First-principles data

Compound, System, Method, Remark, "log10(r_net / s⁻¹) per site at 150 °C, competing reactions neglected", "log10(r_net / s⁻¹) per site at 250 °C, competing reactions neglected", "log10(r_net / s⁻¹) per site at 350 °C, competing reactions neglected"
"SiOCH model surface of methylated a-SiO2 (2.8 Si-CH3/nm², 1.4 OH/nm²)", "reaction O-H* + Ru(EtCp)(NC4H4) → O-Ru(EtCp)* + pyrrole (Ru(EtCp)(NC4H4) = (ethylcyclopentadienyl)(pyrrolyl)ruthenium) at a full inhibitor layer of bis(dimethylamino)dimethylsilane (bound by SiMe2(NMe2)2 + H* → SiC4H12N* + C2H7N; 0.7 per nm²), at a gas pressure of 10 Pa, in a 1.45 nm² simulation cell", transition-state theory on ωB97M-V//r²SCAN+rVV10, "not checked against measurements; from a constrained structure, not a true saddle; one patch of a glass that a learned potential made; the slab may have a lower form; the true top may be higher; with estimated vibrations", -12.8, -9.7, -7.7